Simulation summary

NaSrSeCl in R3m | DFT (LDA) | reciprocal of the direction-averaged inverse hole effective mass: 0.965 m0
AlInGa₂O₆ in Cm | HSE06+D3(BJ) (remark: doubtful) | reciprocal of the direction-averaged inverse hole effective mass: 1.447 m0
KIn3F4 in Pm | MS0 | reciprocal of the direction-averaged inverse hole effective mass: 0.741 m0
ScSbSe3 in P21/m | DFT-PBEsol | reciprocal of the direction-averaged inverse hole effective mass: 0.427 m0 | Voigt–Reuss–Hill shear modulus: 14.32 GPa | VRH-averaged elastic modulus E: 36.55 GPa | maximum zone-centre phonon frequency ω_max of the modelled cell: 273.5 1/cm | VRH Poisson's ratio: 0.276 | longitudinal acoustic velocity (polycrystalline average): 3.026 km/s